| formula | symmetry | case | theory | remark | result |
|---|---|---|---|---|---|
| (100)-oriented Pd3In surface | No. 59 | 6.9 Å thick film | r2SCAN meta-GGA | - | γ_surf 1.3 J/m2 |
| Hf3VN | Cmcm | - | SevenNet-0 (machine-learned potential) | - | Debye temperature from elastic wave velocities 217.4 K |
| KTaO3 | C2/c | (001) surface, 10.5 Å film | MACE-MPA-0+D3(BJ) (machine-learned potential) | - | γ_surf 0.7 J/m2 |
| Pd7Cu | Fm-3m | Fe substituting for Cu, 1 in 4 | MS-B86bl | doubtful | mean density of states in a window of roughly ±0.4 eV centred on EF 1.159 states/eV per atom; cell spin magnetic moment 13.67 μ_B |
| α′-Ag3In | - | substitutional arsenic impurity at the indium site, on 1 of 8 sublattice sites | r2SCAN meta-GGA | - | length of lattice vector a 4.184 Å; mean distance between the dopant and its 12 nearest neighbours 2.949 Å; change in cell volume per atom -0.084 % |
| Rh12CoNi3 | No. 123 | substitutional iridium impurity at the rhodium site (site 1 of 5), with 8.33% iridium | rVV10 | - | mean density of states in a window of roughly ±0.4 eV centred on EF 1.446 states/eV per atom; spin polarisation near the Fermi level -2.80 %; maximum atom-resolved spin moment 1.526 μ_B |
| SrSnO3 | Imma | Si substituting for O (3-fold site), 1 in 18 | r²SCAN+D3(BJ) | - | substitutional energy 8.7 eV |
| CuAl4 | I4/mmm | Ge substituting for Al (next to 8 Al and 4 Cu), 5% Ge | rev-vdW-DF2 | - | mean density of states in a window of roughly ±0.4 eV centred on EF 0.323 states/eV per atom |
| Ba2YbNbO6 | Fm-3m | F substituting for O, 1 in 18 | SevenNet-l3i5 (machine-learned potential) | - | substitutional energy -3.5 eV |
| (100)-oriented Ba4Ag2O surface | No. 11 | 14.6 Å thick film | r2SCAN meta-GGA | - | mean density of states in a window of roughly ±0.2 eV centred on EF 0.701 states/eV per atom |
| NiAu3 | P4/mmm | neutral Au vacancy (13-fold site), 32-atom cell | r2SCAN meta-GGA | - | mean outward NN displacement Δr around the defect -0.060 Å; max. displacement of host atoms 0.105 Å |
| (101)-oriented PdZnIn4 surface | No. 123 | 3.7 Å thick film | HSE06 hybrid DFT | doubtful | E_vac − EF 4.1 eV |